CaBe2Ge2 [P4/nmm], (100) surface, 8.1 Å film by DFT (r2SCAN) => work function 3.96 eV
Ge5Si2C3 [R3m], (11-20) surface, 3.5 Å film by DFT (r2SCAN) => work function 4.85 eV
HfZrTaS6 [Cm], sheet, 2 layers by optB88-vdW => work function 5.51 eV
Al<sub>3</sub>Co [Pm-3m], (111) surface, d<sub>slab</sub> = 10.8 Å by DFT (r2SCAN) => work function 4.33 eV